Computed values

Mo(CO)₅* fragmentation step giving Mo(CO)₄* + CO* on an Mo(110) slab
functional: harmonic transition-state theory on RPBE//rev-vdW-DF2
remark: the barrier may be too low, as DFT didn't follow the whole path
log10 of the forward rate constant in s⁻¹ at 200 °C: 11.3
log10 of the forward rate constant in s⁻¹ at 300 °C: 11.6
log10 of the forward rate constant in s⁻¹ at 400 °C: 11.8
log10 of the reverse rate constant in s⁻¹ at 300 °C, per site at unit coverages: 7.7

dissociation of cyclo[CCHCHCHCHCH]* into cyclo[CCCHCHCHCH]* and H* on the Si-terminated (112) surface of tetragonal WSi₂
functional: harmonic transition-state theory on r²SCAN+rVV10//rev-vdW-DF2
remark: the same calculation in rev-vdW-DF2 missed its lab check on barriers
log10 of the forward rate constant in s⁻¹ at 200 °C: -3.5
log10 of the forward rate constant in s⁻¹ at 300 °C: -0.7
log10 of the forward rate constant in s⁻¹ at 400 °C: 1.2
log10 of the reverse rate constant in s⁻¹ at 300 °C, per site at unit coverages: -0.2

reaction Mo(cyclo[CCHCHCHCHCH])(C6H6)* → Mo(C6H6)* + cyclo[CCHCHCHCHCH]* on Mo/N-terminated β-Mo2N(001)
functional: harmonic transition-state theory on rev-vdW-DF2
remark: this method missed its lab check on barriers; a much lower path may exist
log10 of the forward rate constant in s⁻¹ at 200 °C: -6.1
log10 of the forward rate constant in s⁻¹ at 300 °C: -2.8
log10 of the forward rate constant in s⁻¹ at 400 °C: -0.5
log10 of the reverse rate constant in s⁻¹ at 300 °C, per site at unit coverages: 2.9

splitting of chemisorbed SiBr₃CH₃ into adsorbed SiBr₂CH₃ and a bromine adatom on Si-terminated MoSi₂(112) with the tetragonal structure
functional: harmonic transition-state theory on rev-vdW-DF2
remark: this method missed its lab check on barriers
log10 of the forward rate constant in s⁻¹ at 200 °C: 6.7
log10 of the forward rate constant in s⁻¹ at 300 °C: 7.8
log10 of the forward rate constant in s⁻¹ at 400 °C: 8.5
log10 of the reverse rate constant in s⁻¹ at 300 °C, per site at unit coverages: -4.9
log10 of the reactive sticking probability at 300 °C: -4.9

bond scission of adsorbed Al(CH₃)₂Cl₂ that gives Al(CH₃)Cl₂* and CH₃* on the Al-terminated (100) surface of RuAl
functional: harmonic transition-state theory on r²SCAN+rVV10//rev-vdW-DF2
remark: the same calculation in rev-vdW-DF2 missed its lab check on barriers
log10 of the forward rate constant in s⁻¹ at 200 °C: 8.3
log10 of the forward rate constant in s⁻¹ at 300 °C: 9.3
log10 of the forward rate constant in s⁻¹ at 400 °C: 10.0
log10 of the reverse rate constant in s⁻¹ at 300 °C, per site at unit coverages: 7.6

*C₂H₅ → *CH₃CH + *H on the Al/Co-terminated CoAl(110) facet
functional: harmonic transition-state theory on optB88-vdW//rev-vdW-DF2
remark: the same calculation in rev-vdW-DF2 missed its lab check on barriers
log10 of the forward rate constant in s⁻¹ at 200 °C: 10.6
log10 of the forward rate constant in s⁻¹ at 300 °C: 11.0
log10 of the forward rate constant in s⁻¹ at 400 °C: 11.3
log10 of the reverse rate constant in s⁻¹ at 300 °C, per site at unit coverages: 6.1

CH₃C* → CH₃* + C* on Al/Sc-terminated Al₃Sc(111)
functional: harmonic transition-state theory on RPBE//rev-vdW-DF2
log10 of the forward rate constant in s⁻¹ at 200 °C: -5.2
log10 of the forward rate constant in s⁻¹ at 300 °C: -1.9
log10 of the forward rate constant in s⁻¹ at 400 °C: 0.5

reaction Ru(hfac)* → Ru(CF3C(O)CC(CF3)O)* + H* on Ru(0001), hfac: hexafluoroacetylacetonate
functional: harmonic transition-state theory on RPBE//rev-vdW-DF2
log10 of the forward rate constant in s⁻¹ at 200 °C: 11.3
log10 of the forward rate constant in s⁻¹ at 300 °C: 11.6
log10 of the forward rate constant in s⁻¹ at 400 °C: 11.9
log10 of the reverse rate constant in s⁻¹ at 300 °C, per site at unit coverages: 7.6

the reaction Ti(N(CH3)2)2(Cp)* → Ti(N(CH3)2)(Cp)* + N(CH3)2* on Al-terminated Al3Ti(110)
functional: harmonic transition-state theory on RPBE//rev-vdW-DF2
log10 of the forward rate constant in s⁻¹ at 200 °C: 9.3
log10 of the forward rate constant in s⁻¹ at 300 °C: 10.0
log10 of the forward rate constant in s⁻¹ at 400 °C: 10.5
log10 of the reverse rate constant in s⁻¹ at 300 °C, per site at unit coverages: 3.1

reaction Al(CH3CH(CH2)CH3)2I* → Al(CH3CH(CH2)CH3)I* + CH3CH(CH2)CH3* on Al-terminated θ-CuAl2(001)
functional: harmonic transition-state theory on RPBE//rev-vdW-DF2
remark: an earlier saddle may be higher; no saddle was found on the path
log10 of the forward rate constant in s⁻¹ at 200 °C: 11.0
log10 of the forward rate constant in s⁻¹ at 300 °C: 11.5
log10 of the forward rate constant in s⁻¹ at 400 °C: 11.8
log10 of the reverse rate constant in s⁻¹ at 300 °C, per site at unit coverages: 7.5
log10 of the reactive sticking probability at 300 °C: -5.2

the reaction SiBr3I* → SiBr2I* + Br* on Si-terminated Mo3Si(110)
functional: harmonic transition-state theory on rev-vdW-DF2
remark: this method missed its lab check on barriers; DFT didn't follow the whole path
log10 of the forward rate constant in s⁻¹ at 200 °C: 12.3
log10 of the forward rate constant in s⁻¹ at 300 °C: 12.3
log10 of the forward rate constant in s⁻¹ at 400 °C: 12.3
log10 of the reverse rate constant in s⁻¹ at 300 °C, per site at unit coverages: -2.3
log10 of the reactive sticking probability at 300 °C: 0.0

reaction of adsorbed Ti(NH₂)Cl to give adsorbed Ti(HCl)(NH) on a slab of TiN(100) terminated by N/Ti
functional: harmonic transition-state theory on optB88-vdW//rev-vdW-DF2
remark: the same calculation in rev-vdW-DF2 missed its lab check on barriers
log10 of the forward rate constant in s⁻¹ at 200 °C: -17.8
log10 of the forward rate constant in s⁻¹ at 300 °C: -12.1
log10 of the forward rate constant in s⁻¹ at 400 °C: -8.1
log10 of the reverse rate constant in s⁻¹ at 300 °C: 11.7

surface reaction SiFI₂* → SiI₂* + F* on the Si-terminated PtSi(011) surface (axes b < a < c)
functional: harmonic transition-state theory on r²SCAN+rVV10//rev-vdW-DF2
remark: the same calculation in rev-vdW-DF2 missed its lab check on barriers
log10 of the forward rate constant in s⁻¹ at 200 °C: 4.7
log10 of the forward rate constant in s⁻¹ at 300 °C: 6.0
log10 of the forward rate constant in s⁻¹ at 400 °C: 6.9
log10 of the reverse rate constant in s⁻¹ at 300 °C, per site at unit coverages: 2.2

*AlClF → *AlCl + *F on the Al/Rh-terminated RhAl(110) facet
functional: harmonic transition-state theory on optB88-vdW//rev-vdW-DF2
remark: the same calculation in rev-vdW-DF2 missed its lab check on barriers
log10 of the forward rate constant in s⁻¹ at 200 °C: 4.5
log10 of the forward rate constant in s⁻¹ at 300 °C: 6.0
log10 of the forward rate constant in s⁻¹ at 400 °C: 7.0
log10 of the reverse rate constant in s⁻¹ at 300 °C, per site at unit coverages: 10.9

the reaction SiHCl3* → SiCl3* + H* on Ni-terminated δ-Ni2Si(100) (axes b < a < c)
functional: harmonic transition-state theory on r²SCAN+rVV10//rev-vdW-DF2
remark: the same calculation in rev-vdW-DF2 missed its lab check on barriers; it probably has a faster way to split
log10 of the forward rate constant in s⁻¹ at 200 °C: 12.7
log10 of the forward rate constant in s⁻¹ at 300 °C: 12.8
log10 of the forward rate constant in s⁻¹ at 400 °C: 12.9
log10 of the reverse rate constant in s⁻¹ at 300 °C, per site at unit coverages: 10.5
log10 of the reactive sticking probability at 300 °C: 0.0

cyclo[CH(SiCl₃)CHCHCHCH]* decomposition to (Cp)* and SiCl₃* over Si-terminated TiSi(210) (indexed with b < c < a)
functional: harmonic transition-state theory on r²SCAN+rVV10//rev-vdW-DF2
remark: the same calculation in rev-vdW-DF2 missed its lab check on barriers
log10 of the forward rate constant in s⁻¹ at 200 °C: 2.6
log10 of the forward rate constant in s⁻¹ at 300 °C: 4.3
log10 of the forward rate constant in s⁻¹ at 400 °C: 5.4
log10 of the reverse rate constant in s⁻¹ at 300 °C, per site at unit coverages: -9.4
log10 of the reactive sticking probability at 300 °C: -4.6

c-[CCHCHCHCHCH]* + O* → c-[CCHCHCCHCH]* + OH* on W(110)
functional: harmonic transition-state theory on optB88-vdW//rev-vdW-DF2
remark: the same calculation in rev-vdW-DF2 missed its lab check on barriers
log10 of the forward rate constant in site⁻¹ s⁻¹ at 200 °C and unit coverages: -4.3
log10 of the forward rate constant in site⁻¹ s⁻¹ at 300 °C and unit coverages: -1.3
log10 of the forward rate constant in site⁻¹ s⁻¹ at 400 °C and unit coverages: 0.8
log10 of the reverse rate constant in s⁻¹ at 300 °C, per site at unit coverages: 9.8

dissociation of adsorbed SiH₃N(CH₃)₂ into SiH₂N(CH₃)₂* and H* on Si-terminated CoSi₂(111)
functional: harmonic transition-state theory on RPBE//rev-vdW-DF2
remark: the saddle is mainly another motion than the bond's breaking
log10 of the forward rate constant in s⁻¹ at 200 °C: 7.7
log10 of the forward rate constant in s⁻¹ at 300 °C: 8.5
log10 of the forward rate constant in s⁻¹ at 400 °C: 9.2
log10 of the reverse rate constant in s⁻¹ at 300 °C, per site at unit coverages: -0.9
log10 of the reactive sticking probability at 300 °C: -10.9

dissociation of adsorbed BI₃ into adsorbed BI₂ and I on Cu(111)
functional: harmonic transition-state theory on r²SCAN+rVV10//rev-vdW-DF2
remark: the same calculation in rev-vdW-DF2 missed its lab check on barriers
log10 of the forward rate constant in s⁻¹ at 200 °C: 12.4
log10 of the forward rate constant in s⁻¹ at 300 °C: 12.4
log10 of the forward rate constant in s⁻¹ at 400 °C: 12.4
log10 of the reverse rate constant in s⁻¹ at 300 °C, per site at unit coverages: 8.3
log10 of the reactive sticking probability at 300 °C: 0.0

surface reaction MoOCl₄* + Si* → MoOCl₃* + SiCl* on the Si-terminated Mo₅Si₃(110) surface
functional: harmonic transition-state theory on rev-vdW-DF2
remark: this method missed its lab check on barriers
log10 of the forward rate constant in site⁻¹ s⁻¹ at 200 °C and unit coverages: 2.8
log10 of the forward rate constant in site⁻¹ s⁻¹ at 300 °C and unit coverages: 4.7
log10 of the forward rate constant in site⁻¹ s⁻¹ at 400 °C and unit coverages: 6.0

CH₂C(C)O(a) → CH₂CO(a) + C(a) on the rhodium (111) surface
functional: harmonic transition-state theory on r²SCAN+rVV10//rev-vdW-DF2
remark: the same calculation in rev-vdW-DF2 missed its lab check on barriers; the slab's lower magnetic state isn't used
log10 of the forward rate constant in s⁻¹ at 200 °C: 7.3
log10 of the forward rate constant in s⁻¹ at 300 °C: 8.5
log10 of the forward rate constant in s⁻¹ at 400 °C: 9.3
log10 of the reverse rate constant in s⁻¹ at 300 °C, per site at unit coverages: 4.3

dissociation of adsorbed HCHO into adsorbed HCO and H on Ir(211)
functional: harmonic transition-state theory on optB88-vdW//rev-vdW-DF2
remark: the same calculation in rev-vdW-DF2 missed its lab check on barriers
log10 of the forward rate constant in s⁻¹ at 200 °C: 11.6
log10 of the forward rate constant in s⁻¹ at 300 °C: 11.8
log10 of the forward rate constant in s⁻¹ at 400 °C: 12.0
log10 of the reverse rate constant in s⁻¹ at 300 °C, per site at unit coverages: 5.3
log10 of the reactive sticking probability at 300 °C: 0.0

dissociation of adsorbed CHOH into COH* and H* on Si-terminated NbSi₂(101̄2)
functional: harmonic transition-state theory on optB88-vdW//rev-vdW-DF2
remark: the same calculation in rev-vdW-DF2 missed its lab check on barriers; the surface itself rearranges
log10 of the forward rate constant in s⁻¹ at 200 °C: 6.2
log10 of the forward rate constant in s⁻¹ at 300 °C: 7.5
log10 of the forward rate constant in s⁻¹ at 400 °C: 8.5

*AlClI → *AlCl + *I on the Al/Ni-terminated NiAl(110) facet
functional: harmonic transition-state theory on rev-vdW-DF2
remark: this method missed its lab check on barriers
log10 of the forward rate constant in s⁻¹ at 200 °C: 10.1
log10 of the forward rate constant in s⁻¹ at 300 °C: 10.6
log10 of the forward rate constant in s⁻¹ at 400 °C: 11.0
log10 of the reverse rate constant in s⁻¹ at 300 °C, per site at unit coverages: 9.3

dissociation of adsorbed cyclo[CH₂CH₂CHCHCH] into adsorbed CpH and H on the Co/Si-terminated CoSi(100) surface
functional: harmonic transition-state theory on optB88-vdW//rev-vdW-DF2
remark: the same calculation in rev-vdW-DF2 missed its lab check on barriers
log10 of the forward rate constant in s⁻¹ at 200 °C: 2.6
log10 of the forward rate constant in s⁻¹ at 300 °C: 4.4
log10 of the forward rate constant in s⁻¹ at 400 °C: 5.6
log10 of the reverse rate constant in s⁻¹ at 300 °C, per site at unit coverages: 7.9

surface reaction SiCl₂OCH(CH₂N(CH₃)₂)(CH₃)(ads) → dmap(ads) + SiCl₂(ads) on Ni/Si-terminated NiSi(111), dmap: 1-dimethylamino-2-propoxide
functional: harmonic transition-state theory on r²SCAN+rVV10//rev-vdW-DF2
remark: the same calculation in rev-vdW-DF2 missed its lab check on barriers
log10 of the forward rate constant in s⁻¹ at 200 °C: 7.7
log10 of the forward rate constant in s⁻¹ at 300 °C: 8.5
log10 of the forward rate constant in s⁻¹ at 400 °C: 9.1
log10 of the reverse rate constant in s⁻¹ at 300 °C, per site at unit coverages: 5.4

the reaction SiCH3* → CH3* + Si* on Si-terminated C49-TiSi2(021) (axes a < c < b)
functional: harmonic transition-state theory on rev-vdW-DF2
remark: this method missed its lab check on barriers
log10 of the forward rate constant in s⁻¹ at 200 °C: -3.1
log10 of the forward rate constant in s⁻¹ at 300 °C: -0.3
log10 of the forward rate constant in s⁻¹ at 400 °C: 1.7
log10 of the reverse rate constant in s⁻¹ at 300 °C, per site at unit coverages: 0.1

dissociation of adsorbed CH₂C(O)O into adsorbed CH₂CO and O on Pt(111)
functional: harmonic transition-state theory on r²SCAN+rVV10//rev-vdW-DF2
remark: the same calculation in rev-vdW-DF2 missed its lab check on barriers
log10 of the forward rate constant in s⁻¹ at 200 °C: 2.4
log10 of the forward rate constant in s⁻¹ at 300 °C: 4.4
log10 of the forward rate constant in s⁻¹ at 400 °C: 5.7
log10 of the reverse rate constant in s⁻¹ at 300 °C, per site at unit coverages: 4.4

CCCC* → 2 C2* on Al-terminated Al₃Ta(110)
functional: harmonic transition-state theory on RPBE//rev-vdW-DF2
log10 of the forward rate constant in s⁻¹ at 200 °C: 6.0
log10 of the forward rate constant in s⁻¹ at 300 °C: 7.4
log10 of the forward rate constant in s⁻¹ at 400 °C: 8.3

dissociation of adsorbed SiHCl into adsorbed SiCl and H on Ni(111)
functional: harmonic transition-state theory on RPBE//rev-vdW-DF2
remark: the saddle is mainly another motion than the bond's breaking
log10 of the forward rate constant in s⁻¹ at 200 °C: 13.0
log10 of the forward rate constant in s⁻¹ at 300 °C: 13.0
log10 of the forward rate constant in s⁻¹ at 400 °C: 12.9
log10 of the reverse rate constant in s⁻¹ at 300 °C, per site at unit coverages: 6.6

bond scission of adsorbed CH₂CH that gives CH₂* and CH* on the Si-terminated (101̄2) surface of TaSi₂
functional: harmonic transition-state theory on RPBE//rev-vdW-DF2
log10 of the forward rate constant in s⁻¹ at 200 °C: 4.6
log10 of the forward rate constant in s⁻¹ at 300 °C: 6.1
log10 of the forward rate constant in s⁻¹ at 400 °C: 7.2